Simulation summary

r2SCAN on HSE06 geometries gives the F_i-F_i associate in bixbyite indium sesquioxide (Ia-3) (charge -1, spin 1/2, about C1 symmetry, nucleus: In with 6 O at 2.07 to 2.21 Å, 2.13 Å from the atom with the most spin) a CQ(¹¹⁵In) of 169 MHz and a Voronoi atomic spin population ρ of -0.006 electrons.